With r2SCAN+D3(BJ), we obtain for ordered InSbSe$_{1.5}$Te$_{1.5}$ in C2/m, no. 12 a lattice constant a of 19.98 Å, a lattice constant b of 4.134 Å, a lattice constant c of 7.110 Å, a density of 6.216 g/cm³, a mean distance to the nearest neighbour of 2.827 Å and a β of the conventional cell of 96.19 °. Calculations on Zr2O in P-3m1 with DFT-r2SCAN yield a lattice constant a of 3.276 Å, a lattice constant c of 5.199 Å, a density of 6.822 g/cm³, a mean distance to the nearest neighbour of 2.321 Å and a mean distance from Zr to its 3 nearest neighbours of 2.321 Å.